DFT results

When fluorine substituting for oxygen in amorphous indium gallium zinc oxide (In:Ga:Zn = 10:1:1) (O site originally coordinated by Ga (1.83 Å), Zn (1.94 Å) and In (2.13 Å), EF at the CBM, referenced to ½F2 and ½O2) is calculated with HISS (remark: a learned potential made the glass; not checked against measurements; one site in one model; may include the glass's own relaxation), the defect formation energy, q = +1 is -1.46 eV.

When the aqueous-phase silicon–germanium bond oxidation of Si(OSiH3)3-GeH3 (a model cluster for SiGe covered by its native oxide) with H2O2 as the oxidant (3 additional explicit water molecules, 1 M etchant, stepwise oxidation) is calculated with PBE0-D3(BJ)/SMD//B3LYP-D4 (remark: this method missed its lab check; the change with temperature is unreliable; ωB97M-V's barriers for Ge and SiGe are far above those from measured etch rates), the log10 of the per-bond transition state theory rate in s⁻¹ at 80 °C in 1 M etchant is -4.4.

We ran vdW-DF2 on Mo(NtBu)2(NMe2)2 adsorbed on TiN(111), with a full layer of O in the places of the next N (molecular adsorption, coverage 0.68 nm⁻²) (remark: not checked against measurements; an idealized termination; a bond of the surface opens) and found that its binding energy to the surface (negative if bound) is -2.30 eV.

When interstitial N at the coincidence interface of tetragonal MoSi2(110) with N-terminated wurtzite AlN(000-1) (one impurity atom per 0.71 nm², near-coincidence match of 4:9 surface cells, in-plane rotation 0.1°, misfit accommodated by straining AlN -2.8% and -3.1%) is calculated with r²SCAN (remark: this method missed its lab check; an idealized interface, with no sites tried inside the AlN; the conductor would break within itself first; the fracture surfaces are metastable), the Rice-Wang change in work of separation per solute atom, solute on the MoSi2 fracture surface (negative if embrittling) is 0.02 eV and the segregation-induced change in W_sep per unit area (solute staying on the MoSi2 fracture surface) is 0.00 J m⁻².

We ran CCSD(T)//ωB97X-D3(BJ) on the gas-phase dissociation ZnMe(SH) → Zn(SH) + CH3 (remark: not checked against measurements) and found that its energy required to break the bond at T = 0 K is 3.22 eV.

When a freestanding (210)-oriented antipolar Pbca ZrO2 thin film with a thickness of 3 cation layers (10.1 x 5.3 x 5.1 Å reference cell for hkl, uncovered surfaces) is calculated with HSE06 on r2SCAN+rVV10 geometries (remark: not checked against measurements), the ΔE_bulk of the parent phase relative to the m-phase (P21/c) is 55.1 meV per cation.

We ran LAK on r2SCAN geometries on an O atom (bonded to 3 In; 3.97 Å from the defect) at interstitial H (charge -1; as a hydroxyl; nearest metals In at 2.4 Å, In at 2.7 Å, In at 2.7 Å, In at 2.7 Å and In at 2.8 Å) in amorphous oxide of In and Zn in the atomic ratio 5:1 (remark: such values missed their lab check; a learned potential made the glass; it may ionize in a larger cell; metals trap two of the electrons, and in HSE06 such forms are almost never as stable as charge +1) and found that its NQCC C_Q for ¹⁷O is 5.00 MHz.

When the reaction Mo(CO)6 → Mo(CO)5* + CO at a full inhibitor layer of 1,3-dimethylimidazol-2-ylidene (bound by IMe + H* → C5H9N2*; 0.7 per nm²) on amorphous SiO2 with 4.1 OH/nm² (1.45 nm² periodic slab model) is calculated with optB88-vdW//r2SCAN+rVV10 (remark: not checked against measurements; one patch of a glass that a learned potential made; the slab has a lower form), the ΔEr for forming the adsorbed products from the non-interacting reactants is -0.45 eV and the ΔE_rxn (separated reactants → separated products) is -0.17 eV.

We ran detailed balance with unit sticking on optB88-vdW//rev-vdW-DF2 on CH3N(CH3)CH2C(CH3)O on Ni-terminated δ-Ni2Si(100), indexed with b < a < c (remark: the same calculation in rev-vdW-DF2 missed its lab check on binding energies) and found that its lg(k_des/s⁻¹) at T = 200 °C is -1.1, its lg(k_des/s⁻¹) at T = 300 °C is 2.5 and its lg(k_des/s⁻¹) at T = 400 °C is 5.0.

We ran r2SCAN with HSE06 band edges on Pb on C's site in C (Fd-3m) (remark: not converged with the cell's size) and found that its no-phonon line energy for electron trapping by the defect in charge state +1 is 4.74 eV, its reorganization energy for electron capture by the q = +1 defect is 0.15 eV, its mean phonon energy Eph for capture of an electron by the +1 charge state is 143 meV, its lower bound on the Huang–Rhys factor S for electron capture in charge state +1 is 1.0, its classical barrier for electron capture by multiphonon emission at a center of charge +1 is 35.25 eV and its PL FWHM (300 K, electron capture, initial charge +1) is 0.35 eV.

We ran r2SCAN + Landauer transport on the Σ9 (114)[1-10] symmetric tilt grain boundary in fluorite NiSi2 (remark: this method missed its lab check on pure metals' clean boundaries; a lower structure may exist) and found that its RA product is 4.45 fΩ m², its electron reflection coefficient R (mean) is 70.3 % and its Landauer–Büttiker conductance per unit area is 0.1578 ×10¹⁵ S/m².

We ran a mean-field microkinetic model on r2SCAN+rVV10//rev-vdW-DF2 (worse than guessing on published processes) on thermal ALD of RuSi on Ru/Si-terminated CsCl-type RuSi(110) from Ru(EtCp)2, then SiH4, then H2 (doses: 10 Pa for 2 s then 100 Pa for 10 s then 100 Pa for 10 s, with 5 s purges) (remark: this model missed its lab check; growth from the precursor alone may be false; the model has no sink for the precursor's carbon, so any that stays limits growth; no growth of RuSi, with solid SiC favoured; that may be false, as this functional puts deposition too far uphill) and found that its net GPC (Ru, 100 °C) is 0.00 atoms/nm², its net GPC (Si, 100 °C) is 0.00 atoms/nm², its net GPC (Ru, 200 °C) is 0.00 atoms/nm², its net GPC (Si, 200 °C) is 0.00 atoms/nm², its net GPC (Ru, 300 °C) is 0.00 atoms/nm² and its net GPC (Si, 300 °C) is 0.00 atoms/nm².

We ran harmonic transition-state theory on RPBE//rev-vdW-DF2 on the reaction CHC(CF3)O* → CF3CO* + CH* on Ir(211) and found that its 200 °C forward rate constant, log10(k/s⁻¹) is 2.9, its 300 °C forward rate constant, log10(k/s⁻¹) is 4.7, its 400 °C forward rate constant, log10(k/s⁻¹) is 5.9 and its log10(k_rev/s⁻¹) at 300 °C, per site at unit coverages is -0.7.

When removal of one neutral chlorine atom from gaseous CoF2Cl⁻ to leave CoF2⁻ is calculated with ωB97M-V//ωB97X-D3(BJ) (remark: not checked against measurements), the dissociation energy at 0 K is 4.07 eV.

When the polar Pca2₁ phase of ZrO2 with 6.25 cat.% Dy and compensating vacancies on 1.56% of O sites (zero pressure, single Zr30Dy2O63 SQS realization, uniform (no nucleation or domain walls) switching through the tetragonal phase) is calculated with LDA (remark: not checked against measurements), the polarisation switching barrier is 26.8 meV per formula unit, the energy difference between the reversed and initial states at fixed dopant positions is 13.8 meV per formula unit and the half of the polarisation reversal 2P_s along the c-axis is 50.3 μC/cm².

We ran PBEsol ΔSCF on r2SCAN+rVV10 geometries on a C atom (in CH2O2; bonded to H and 2 O, and to Si of the surface) of reacted HCOOH (inserted into a surface Si-Si bond) on Si(100)-(2×1), with one OH and one H on each dimer, and every OH on the same side of the row (coverage 0.85 per nm²) (remark: not checked against measurements; other products may be lower) and found that its ΔBE(C 1s) vs. C bonded to H and 2 O in HCOOH(g) is -4.00 eV.

When Co/Si-terminated CoSi(100) with adsorbed SiH2F2 is calculated with optB88-vdW//rev-vdW-DF2 (remark: the same calculation in rev-vdW-DF2 missed its lab check; some starts fell apart, so it may be short-lived), the ΔE_ads (negative for stable adsorption) is -1.16 eV and the formation energy relative to HF(g), SiH4(g) and H2(g) is -3.74 eV.

We ran r²SCAN on the coherent interface of Ir(111) with Ru(0001) (1:1 surface cells in registry, relative rotation 0°, ruthenium strained by 0.5% and 0.5%) (remark: an idealized interface) and found that its smallest cross-interface Ir-Ru distance is 2.68 angstrom.

When the electron-impact fragmentation of WCl5(C2H4) gas into the cation WCl4(C2H4)⁺ and the atomic anion Cl⁻ is calculated with ωB97M-V//ωB97X-D3(BJ) (remark: not checked against measurements), the thermochemical threshold Eth(0 K) is 6.96 eV.

We ran rev-vdW-DF2 on Al/Sc-terminated Al3Sc(111) with adsorbed Al(CH3)2Cl (remark: this method missed its lab check on binding energies; some starts fell apart, so it may be short-lived) and found that its harmonic Gibbs free energy of adsorption at 10 Pa and 200 °C is -0.10 eV, its harmonic Gibbs free energy of adsorption at 10 Pa and 300 °C is 0.16 eV and its harmonic Gibbs free energy of adsorption at 10 Pa and 400 °C is 0.42 eV.

We ran r²SCAN on an O atom (bonded to 2 In and 1 Ga; 3.44 Å from the defect) at an O vacancy holding one H (charge -1; as H on metal; the missing O was bonded to 1 In and 2 Ga; nearest metals Zn at 1.7 Å, In at 1.8 Å, In at 2.3 Å, In at 2.4 Å and Ga at 3.5 Å) in amorphous 4:1:1 indium-gallium-zinc oxide (remark: not checked against measurements; a learned potential made the glass; metals trap two of the electrons, and in HSE06 such forms are almost never as stable as charge +1; without the cell's charged background, about 0.2 eV higher per unit of positive charge; with the core hole its sign may differ) and found that its ΔEB(O 1s, initial state) with respect to the pristine-film O average is 0.20 eV and its initial-state chemical shift of the O 1s XPS binding energy from the same atom's defect-free value is -0.21 eV.

We ran ωB97M-V//ωB97X-D3(BJ) on the gas-phase dissociation CoMe(CO)2⁻ → Co(CO)2 + CH3⁻ (remark: not checked against measurements; the double hybrid and the other functionals disagree; unsure, as CCSD(T) disagrees; spin-contaminated) and found that its dissociation energy at 0 K is 3.00 eV.

When the gas-phase ion-pair formation e⁻ + Zr(CF3)Cl3 → ZrCl3⁺ + CF3⁻ + e⁻ is calculated with PBE0-D3(BJ)//ωB97X-D3(BJ) (remark: not checked against measurements), the thermochemical threshold Eth(0 K) is 8.98 eV.

When La-doped wurtzite Al0.75Sc0.25N with La on 8.33% of cation sites ((0001) film, in-plane biaxial strain -2%, a single quasi-random Al32Sc12La4N48 configuration) is calculated with r²SCAN (remark: the same calculation in r2SCAN+rVV10 missed its lab check), the εxx^∞ (x ⊥ c) is 5.25 and the extraordinary component of the high-frequency dielectric tensor, E ∥ c is 5.39.